Formula	Case	Method	Remark	Change in antimony 3d binding energy from its perfect-crystal value [eV]	ΔE$_B$(Sb 3d) due to final-state effects (vs. the pristine host) [eV]
gallium antimonide	H interstitial, charge +1, atom: Sb with 1 H at 1.76 Å and 3 Ga at 2.67 Å, 1.8 Å from the defect	r²SCAN ΔSCF	such values missed their lab check, which had only other elements; one k-point can split like atoms by about 0.3 eV; less sure, as charge may have moved towards the hole	0.80	0.03